Ca4PSbO (1 0 0) (space group I4mm, No. 107), 6.8 Å thick film | MACE-MPA-0 (machine-learned potential) | specific surface energy 0.77 J/m²